DFT results

crystal	space group	functional	result
NaSbTeO$_6$	P$\bar{3}$1c	r²SCAN	magnitude of the O quadrupole coupling constant 6.75 MHz; highest pure quadrupole resonance frequency of oxygen 1.80 MHz
In2Sn5Bi2	C2/m	r2SCAN+rVV10	magnitude of the Bi quadrupole coupling constant 64.8 MHz; highest pure quadrupole resonance frequency of bismuth 10.7 MHz